First-principles data

DFT (PBEsol) run on Cd3SeTe2 in P-3m1, at 3 GPa (remark: doubtful) finished: density of states within about 0.2 eV of the Fermi level = 0.338 states/eV per atom
DFT (PBEsol) run on TaTe2, ultrathin sheet finished: density of states within about 0.2 eV of the Fermi level = 0.675 states/eV per atom, mean in-plane Young's modulus of the sheet = 63.69 N/m